Crystal	Space group	System	Theory	Result
ScBP₂	P3̄m1, trigonal	-	revTPSS	D(E) averaged from about 0.2 eV below to about 0.2 eV above E_F 0.452 states/eV per atom
ordered GeS₁.₅Te₀.₂₅Se₀.₂₅	Pm, monoclinic	in the Sn₄S₆TeSe lattice	r2SCAN+rVV10	D(E) averaged from about 0.4 eV below to about 0.4 eV above E_F 0.218 states/eV per atom
ordered WS₁.₅Se₀.₅	P3m1, trigonal	-	rev-vdW-DF2	formation enthalpy -0.89 eV per atom
Ta3Se4S2	-	sheet, on the lattice of Pt3Se4S2	SCAN	D(E) averaged from about 0.2 eV below to about 0.2 eV above E_F 0.394 states/eV per atom